Task: estimate the ωB97X-D3(BJ) result for gaseous SiH2FI⁺ (doublet, cation of: fluoroiodosilane).
Answer: Hirshfeld spin on F 0.00 and Hirshfeld spin on I 0.95

Q: What does ωB97X-D3(BJ) give for gaseous CH2FI⁺ (doublet, cation of: fluoroiodomethane)?
A: The Hirshfeld spin on F is 0.00 and the Hirshfeld spin on I is 0.96.